## InGaZnO4 (amorphous), Zn atom (bonded to 4 O; 3.66 Å from the defect) at an O vacancy (charge +2; the missing O was bonded to 2 Ga and 1 Zn; nearest metals Ga at 2.1 Å, Zn at 2.2 Å, Ga at 2.6 Å, Zn at 3.0 Å and In at 3.2 Å)
LAK on r2SCAN geometries results
remark: such values missed their lab check; a learned potential made the glass
C_Q(⁶⁷Zn): -19.9 MHz